rhombohedral Cu₃TaTeS₃ [R3m], T/K = 300 by r²SCAN => cubic forces at classical thermal displacements percent of harmonic 19, four phonon percent of heat carrying phonons scattering 10, tunnelling percent of conductivity 1